A Si dangling bond (backed by two Si and one Ge, a model of the Pb1 centre) near the interface of Si0.75Ge0.25(001)/SiO2 interface with Si0.75Ge0.25 pseudomorphically strained to Si (1.0 Å into the Si0.75Ge0.25 from interface 1, total charge +1, reaction: Si-H + H on an anion → bare Si + H2) was studied in HSE06 (remark: one path at one site in one model; the H2 is bound to the site; this method missed its lab check), where its transition state (TS) energy with the zero set at the non-interacting neutral dangling bond, gas-phase H2 and Si0.75Ge0.25 valence-band-edge hole equals 0.42 eV and its product-state energy referenced to the neutral dangling bond alone, gaseous H2 and a hole at the valence band edge of Si0.75Ge0.25 equals 0.30 eV.